r2SCAN+U+rVV10 predicts that CoHfCl₆ (C2/c, monoclinic) has an energy above the convex hull of 0.0 meV/atom, a theoretical density of 3.83 g/cm³ and a formation energy per atom including spin-orbit coupling of -1.701 eV atom⁻¹.
DFT (r2SCAN) gives a neutral Sr vacancy in SrScSi₄N₇ (P6₃mc, hexagonal) (Sr-rich) an E_f of 7.37 eV.